Compound & System & Functional & Remark & Result \\
\hline
a-SiO$_{2}$ with 4.1 F atoms/nm² & etch step (*O)SiF3 + H2O(g) → *OH + SiF3(OH)(g) (H2O breaking the last Si-O back bond; once the site has reacted with 1 HF), at the Si that starts bonded to F at 1.56, F at 1.57, F at 1.57 and O at 1.61 Å, whose 1.61 Å bond breaks, 1.45 nm² cell & r2SCAN+rVV10 & one patch of a glass that a learned potential made; one site of one small amorphous model; the surface is metastable, as it has a lower form & zero-point correction to the activation barrier (from the adsorbed state) -0.08 eV; zero-point correction to the transition-state energy (relative to the separated reactants) 0.01 eV; zero-point correction to the adsorption energy before reaction 0.09 eV; zero-point correction to the reaction energy (from the separated reactants to the separated products) 0.02 eV \\
Al$_{0.25}$Ga$_{0.75}$N(0001) with co-adsorbed H on surrounding sites & reaction CH3* + H* → CH4(g) (recombinative desorption) at two neighbouring top atoms (Ga-CH3 and Ga-H), H on three top atoms in four, 1.04 nm² cell & r2SCAN+rVV10 & one random arrangement of the alloy & zero-point correction to the activation barrier -0.08 eV; zero-point correction to the reaction energy (to the separated products) 0.01 eV \\
bare Mo(110) facet & reaction Me* → CH2* + H* (ligand's decomposition on a metal; following CH4 → Me* + H), 1.12 nm² cell & r2SCAN+rVV10 & - & zero-point correction to the activation barrier -0.15 eV; zero-point correction to the reaction energy -0.15 eV \\
H-terminated Si(001)-(2×1) except at the reaction site & reaction B2H6(g) → BH3* + BH3(g) (dissociative adsorption; one BH3 stays on the Ga atom) at the two atoms of one dimer (bare Si and bare Ga), 2.36 nm² cell & r2SCAN+rVV10 & the saddle covers only part of the step & zero-point correction to the activation barrier (from the adsorbed state) -0.08 eV; zero-point correction to the transition-state energy (relative to the separated reactants) -0.05 eV \\
α-phase AlF$_{3}$(11$\bar{2}$0) & ligand transfer F* + Al(CH3)3 → CH3* + AlF(CH3)2, which hands CH3 to a top Al atom (originally bonded to 5 F), 1.39 nm² cell & r2SCAN+rVV10 & - & zero-point correction to the activation barrier (from the adsorbed state) -0.02 eV; zero-point correction to the transition-state energy (relative to the separated reactants) 0.09 eV; zero-point correction to the adsorption energy before reaction 0.11 eV; zero-point correction to the reaction energy (from the separated reactants to the separated products) 0.02 eV \\
clean InP(110) slab & reaction SiH4(g) → SiH3* + H* (dissociative adsorption; SiH3 goes to the P atom and H to the In atom) at two bonded surface atoms (bare In and bare P), 1.47 nm² cell & r2SCAN+rVV10 & - & zero-point correction to the activation barrier (from the adsorbed state) -0.04 eV; zero-point correction to the transition-state energy (relative to the separated reactants) 0.00 eV; zero-point correction to the adsorption energy before reaction 0.03 eV; zero-point correction to the reaction energy (from the separated reactants to the product) 0.00 eV \\
clean Si(001)-(2×1) & reaction SiH3Cl(g) → SiH2Cl* + H* (dissociative adsorption) at the two atoms of one dimer (bare Si and bare Si), 2.36 nm² cell & r2SCAN+rVV10 & - & zero-point correction to the activation barrier (from the adsorbed state) -0.02 eV; zero-point correction to the transition-state energy (relative to the separated reactants) 0.01 eV; zero-point correction to the adsorption energy before reaction 0.02 eV; zero-point correction to the reaction energy (from the separated reactants to the product) 0.04 eV \\
Ir(111) with 3.9 O per nm² on its terrace & etch step *IrO + *O → IrO2(g) (the Ir is an adatom, and takes O from the terrace), 1.02 nm² cell & r2SCAN+rVV10 & - & zero-point correction to the activation barrier -0.03 eV \\
fluorinated wurtzite ZnO(10$\bar{1}$0) with 11.9 F/nm² & ligand transfer F* + Zn(CH3)2 → CH3* + ZnF(CH3), which hands CH3 to a top Zn atom (originally bonded to 4 F and 1 O), 1.34 nm² cell & r2SCAN+rVV10 & other bonds change too; the surface is metastable, as it has a lower form & zero-point correction to the activation barrier (from an intermediate) 0.01 eV; zero-point correction to the transition-state energy (relative to the separated reactants) 0.03 eV; zero-point correction to the reaction energy (from the separated reactants to the separated products) 0.02 eV \\
bare Rh(111) facet & reaction F* + BF2* → BF3 (ligand's removal by a reducing agent's fragment; following BF3 → BF2* + F*; the grafted B is bonded to two Rh of the surface), 0.99 nm² cell & r2SCAN+rVV10 & r2SCAN+rVV10's magnetism here may be an artefact & zero-point correction to the activation barrier 0.01 eV; zero-point correction to the reaction energy (to the separated products) 0.06 eV \\
Re(0001) with 3.8 F/nm² on the terrace & etch step *ReF2 + *F → ReF3(g) (the Re is an adatom, and takes F from the terrace), 1.05 nm² cell & r2SCAN+rVV10 & - & zero-point correction to the activation barrier -0.01 eV \\
H:Ge(001)-2×1 with one B atom paired with the first atom in its dimer & reaction H* + H* → H2(g) (recombinative desorption) at neighbouring atoms of two dimers in one row (Ge-H and Ge-H), no H on B, 2.56 nm² cell & r2SCAN+rVV10 & - & zero-point correction to the activation barrier -0.10 eV; zero-point correction to the reaction energy (to the separated products) -0.14 eV \\
H-covered 4H-SiC(000-1) with bilayer steps & reaction SiH2(g) + H* → SiH3* (insertion in a surface bond) at a surface Si atom at a step's edge, 2.62 nm² cell & r2SCAN+rVV10 & - & zero-point correction to the activation barrier (from the adsorbed state) -0.02 eV \\
amorphous Si$_{3}$N$_{4}$ with NH$_{2}$ and NH surface densities of 4.3 and 4.3 nm⁻² & etch step (*N)Si(OH)3 + H2O(g) → *NH + Si(OH)4(g) (H2O breaking the last Si-N back bond; once the site has reacted with 2 H2O), at the Si that starts bonded to O at 1.62, O at 1.64, O at 1.64 and N at 1.75 Å, whose 1.75 Å bond breaks, 1.16 nm² cell & r2SCAN+rVV10 & one patch of a glass that a learned potential made; one site of one small amorphous model; the surface is metastable, as it has a lower form & zero-point correction to the activation barrier (from the adsorbed state) -0.09 eV; zero-point correction to the transition-state energy (relative to the separated reactants) 0.01 eV; zero-point correction to the adsorption energy before reaction 0.09 eV \\
uncovered Ru(0001) surface & etch step NF3(g) → F (on 2 Ru) + 2 F (each on 3 Ru) + N (on 1 Ru) (NF3 breaking its N-F bond), 1.01 nm² cell & r2SCAN+rVV10 & - & zero-point correction to the activation barrier (from the adsorbed state) -0.02 eV; zero-point correction to the transition-state energy (relative to the separated reactants) -0.04 eV; zero-point correction to the adsorption energy before reaction -0.02 eV; zero-point correction to the reaction energy (from the separated reactants to the product) -0.07 eV \\
H-terminated Ge(001)-(2×1) except at the reaction site & reaction Ge2H6(g) → GeH3* + GeH3* (dissociative adsorption; GeH3 goes to the Ge atom and GeH3 to the Si atom) at the two atoms of one dimer (bare Ge and bare Si), 2.56 nm² cell & r2SCAN+rVV10 & - & zero-point correction to the activation barrier (from the adsorbed state) -0.05 eV; zero-point correction to the transition-state energy (relative to the separated reactants) -0.03 eV; zero-point correction to the adsorption energy before reaction 0.01 eV \\